Simulation summary

With r2SCAN, we obtain for lithium radium antimonide (Li4RaSb2) (R-3m, no. 166) a hole mass (harmonic mean over directions) of 0.367 m_e.

Calculations on In2Ga3AsP4 (Imm2) with r2SCAN yield a hole mass (harmonic mean over directions) of 0.194 m_e.

With HSE06, we obtain for AsGaHRb (P3m1, no. 156) (remark: doubtful) a hole mass (harmonic mean over directions) of 0.193 m_e.

With PBEsol, we obtain for RbAu3S2 (P-3m1) a hole mass (harmonic mean over directions) of 0.386 m_e, a shear modulus (Hill average) of 5.77 GPa, a Young's modulus (Hill average) of 15.17 GPa, an elastic constant C11 of 26.19 GPa and an elastic constant C12 of 14.76 GPa.

With r2SCAN+D3(BJ), we obtain for Y2Br4ICl (Cm) a hole mass (harmonic mean over directions) of 1.683 m_e.

Calculations on AlBaO6SrTa (F-43m, no. 216) with TASK (remark: doubtful) yield a hole mass (harmonic mean over directions) of 1.203 m_e.

With MS2, we obtain for AgRbS4Sb2 (C2, no. 5) a hole mass (harmonic mean over directions) of 0.585 m_e.

Calculations on Li3SeO4F (P-43m) with TASK (remark: doubtful) yield a hole mass (harmonic mean over directions) of 4.159 m_e.

With optPBE-vdW, we obtain for CdS3Si (R-3, no. 148) a hole mass (harmonic mean over directions) of 0.681 m_e, a shear modulus (Hill average) of 18.07 GPa, a Young's modulus (Hill average) of 49.90 GPa, an elastic constant C11 of 142.2 GPa and an elastic constant C12 of 67.98 GPa.

With PBEsol, we obtain for SrLaYF8 (C2) (remark: doubtful) a hole mass (harmonic mean over directions) of 2.321 m_e.

Calculations on AlCdSbSe (R3m, no. 160) with PBEsol yield a hole mass (harmonic mean over directions) of 0.154 m_e, a shear modulus (Hill average) of 22.32 GPa, a Young's modulus (Hill average) of 58.56 GPa, an elastic constant C11 of 85.99 GPa and an elastic constant C12 of 35.68 GPa.

Calculations on TlSrSCl (R3m) with r2SCAN yield a hole mass (harmonic mean over directions) of 0.882 m_e.